DFT results

r2SCAN+rVV10 run on monoclinic C10H24N2NiO6 [C2], external pressure of 3 GPa finished: longest Ni bond length in the first coordination shell = 2.065 Å
DFT-r2SCAN run on Zr2CoNi3Ge3 [Amm2], +2% biaxial strain in the (001) plane finished: longest Ni bond length in the first coordination shell = 2.930 Å, strain along the (001) plane normal = -1.432 %
DFT-PBEsol run on Gd2NiZn3 [Pmm2] finished: longest Ni bond length in the first coordination shell = 2.498 Å
DFT-r2SCAN run on orthorhombic TaNb3Ni8Cu4 [Fmm2], external pressure of 5 GPa finished: longest Ni bond length in the first coordination shell = 2.625 Å, volume change = -2.186 %